We ran CCSD(T)//ωB97X-D3(BJ) on the gas-phase dissociation MoCl2(PMe3) → MoCl(PMe3) + Cl (remark: not checked against measurements) and found that its bond dissociation energy at 0 K is 4.00 eV.
We ran PBE0-D3(BJ)//ωB97X-D3(BJ) on the gas-phase dissociation Cr(CO)5(NCMe) → Cr(CO)5 + MeCN (NCMe: acetonitrile) (remark: not checked against measurements) and found that its bond dissociation energy at 0 K is 1.33 eV.
When the gas-phase dissociation BMe2(dmp) → BMe(dmp) + CH3 (dmp: 3-dimethylaminopropyl) is calculated with ωB97M-V//ωB97X-D3(BJ) (remark: not checked against measurements), the bond dissociation energy at 0 K is 4.14 eV.
When the gas-phase dissociation Mo(acac)3 → Mo(acac)2 + acac (acac: acetylacetonato) is calculated with ωB97M-V//ωB97X-D3(BJ) (remark: not checked against measurements), the bond dissociation energy at 0 K is 4.08 eV.
When the gas-phase dissociation Ta(NtBu)Cl → Ta(NtBu) + Cl is calculated with CCSD(T)//ωB97X-D3(BJ) (remark: not checked against measurements), the bond dissociation energy at 0 K is 4.42 eV.
We ran B2GP-PLYP-D3(BJ)//ωB97X-D3(BJ) on the gas-phase dissociation ScCl2(OtBu) → ScCl(OtBu) + Cl (remark: not checked against measurements) and found that its bond dissociation energy at 0 K is 5.28 eV.
When the gas-phase dissociation WOCl4(thf) → WCl4(thf) + O (thf: tetrahydrofuran) is calculated with r2SCAN-D4//ωB97X-D3(BJ) (remark: not checked against measurements), the bond dissociation energy at 0 K is 6.25 eV.
When the gas-phase dissociation GaCl2(hmds) → GaCl(hmds) + Cl (hmds: bis(trimethylsilyl)amido) is calculated with r2SCAN-D4//ωB97X-D3(BJ) (remark: not checked against measurements), the bond dissociation energy at 0 K is 4.26 eV.
We ran B2GP-PLYP-D3(BJ)//ωB97X-D3(BJ) on the gas-phase dissociation YH(tBu)2 → Y(tBu)2 + H (remark: not checked against measurements) and found that its bond dissociation energy at 0 K is 3.00 eV.
We ran PBE0-D3(BJ)//ωB97X-D3(BJ) on the gas-phase dissociation LaPhCl2 → LaPhCl + Cl (remark: not checked against measurements) and found that its bond dissociation energy at 0 K is 5.28 eV.
We ran r2SCAN-D4//ωB97X-D3(BJ) on the gas-phase dissociation WCl5(NMe3) → WCl4(NMe3) + Cl (remark: not checked against measurements) and found that its bond dissociation energy at 0 K is 2.73 eV.
When the gas-phase dissociation BMe2(dmae) → BMe(dmae) + CH3 (dmae: 2-dimethylaminoethoxo) is calculated with ωB97M-V//ωB97X-D3(BJ) (remark: not checked against measurements), the bond dissociation energy at 0 K is 4.21 eV.
We ran r2SCAN-D4//ωB97X-D3(BJ) on the gas-phase dissociation Ta(CH2SiMe3)Cl4 → TaCl4 + CH2SiMe3 (remark: not checked against measurements) and found that its bond dissociation energy at 0 K is 2.50 eV.
We ran CCSD(T)//ωB97X-D3(BJ) on the gas-phase dissociation TaCl3(OMe) → TaCl3 + OCH3 (remark: not checked against measurements; a ground state's spin is unsure) and found that its bond dissociation energy at 0 K is 4.52 eV.
When the gas-phase dissociation NbO(OH)(OiPr)2 → NbO(OH)(OiPr) + OiPr is calculated with r2SCAN-D4//ωB97X-D3(BJ) (remark: not checked against measurements), the bond dissociation energy at 0 K is 4.62 eV.
We ran B2GP-PLYP-D3(BJ)//ωB97X-D3(BJ) on the mono-pyridine adduct ScCl3(py) dissociating in the gas phase to ScCl3 and free pyridine (py: pyridine) (remark: not checked against measurements) and found that its bond dissociation energy at 0 K is 1.85 eV.
When the gas-phase dissociation Ru(allyl)I(CO) → Ru(allyl)I + CO is calculated with CCSD(T)//ωB97X-D3(BJ) (remark: not checked against measurements; some of this molecule's thresholds have a large triples correction), the bond dissociation energy at 0 K is 2.13 eV.
We ran CCSD(T)//ωB97X-D3(BJ) on the gas-phase dissociation MgCp(NCO) → Mg(NCO) + Cp (remark: not checked against measurements) and found that its bond dissociation energy at 0 K is 3.69 eV.
We ran CCSD(T)//ωB97X-D3(BJ) on the gas-phase dissociation SiMe3(OAc) → SiMe2(OAc) + CH3 (remark: not checked against measurements) and found that its bond dissociation energy at 0 K is 3.92 eV.
We ran r2SCAN-D4//ωB97X-D3(BJ) on the gas-phase dissociation WCl5(NHtBu) → WCl4(NHtBu) + Cl (remark: not checked against measurements) and found that its bond dissociation energy at 0 K is 2.26 eV.
We ran ωB97M-V//ωB97X-D3(BJ) on the gas-phase dissociation Cr(CO)4(CNMe) → Cr(CO)4 + CNMe (CNMe: methyl isocyanide) (remark: not checked against measurements) and found that its bond dissociation energy at 0 K is 1.72 eV.
We ran r2SCAN-D4//ωB97X-D3(BJ) on the gas-phase dissociation LaH(OiPr)2 → LaH(OiPr) + OiPr (remark: not checked against measurements) and found that its bond dissociation energy at 0 K is 4.61 eV.
When the gas-phase dissociation S(OEt)2 → S(OEt) + OEt is calculated with PBE0-D3(BJ)//ωB97X-D3(BJ) (remark: not checked against measurements; a structure keeps a stray imaginary mode), the bond dissociation energy at 0 K is 2.53 eV.
We ran PBE0-D3(BJ)//ωB97X-D3(BJ) on the gas-phase dissociation CrO2(NMe2)2 → CrO(NMe2)2 + O (remark: not checked against measurements; the double hybrid and the other functionals disagree) and found that its bond dissociation energy at 0 K is 4.69 eV.
We ran ωB97M-V//ωB97X-D3(BJ) on the gas-phase dissociation NbF5(NHMe2) → NbF4(NHMe2) + F (remark: not checked against measurements) and found that its bond dissociation energy at 0 K is 5.37 eV.
When the gas-phase dissociation NbPhCl4 → NbCl4 + Ph is calculated with ωB97M-V//ωB97X-D3(BJ) (remark: not checked against measurements), the bond dissociation energy at 0 K is 2.00 eV.
When the gas-phase dissociation LaCp2H → LaCp2 + H is calculated with PBE0-D3(BJ)//ωB97X-D3(BJ) (remark: not checked against measurements), the bond dissociation energy at 0 K is 2.76 eV.
When the gas-phase dissociation Ta(NEt)Cl3 → TaCl3 + NEt is calculated with CCSD(T)//ωB97X-D3(BJ) (remark: not checked against measurements; a ground state's spin is unsure), the bond dissociation energy at 0 K is 6.30 eV.
We ran CCSD(T)//ωB97X-D3(BJ) on the gas-phase dissociation PCl2(NHtBu) → PCl2 + NHtBu (remark: not checked against measurements) and found that its bond dissociation energy at 0 K is 3.33 eV.
We ran ωB97M-V//ωB97X-D3(BJ) on gas-phase Cr(C6H6)(CO)3 fragmentation yielding Cr(C6H6)(CO)2 and CO (remark: not checked against measurements; the double hybrid and the other functionals disagree; a ground state's spin is unsure) and found that its bond dissociation energy at 0 K is 1.75 eV.
We ran CCSD(T)//ωB97X-D3(BJ) on the gas-phase dissociation ScCl2(OSiMe3) → ScCl(OSiMe3) + Cl (remark: not checked against measurements) and found that its bond dissociation energy at 0 K is 5.33 eV.
When the gas-phase dissociation GeMe3(NCO) → GeMe3 + NCO is calculated with CCSD(T)//ωB97X-D3(BJ) (remark: not checked against measurements), the bond dissociation energy at 0 K is 4.63 eV.